Simulation summary

At the hybrid DFT (HSE06) level, Ni on Ti's site in anatase TiO2 (I41/amd) (charge +1, spin 1/2, about Cs symmetry, nucleus: Ti with 6 O at 1.87 to 2.39 Å, 2.39 Å from the atom with the most spin) (remark: not checked against measurements; a lower, rearranged state exists) shows a ⁴⁷Ti quadrupolar coupling constant of 33.9 MHz and an asymmetry parameter of the electric-field-gradient (EFG) tensor of 0.13.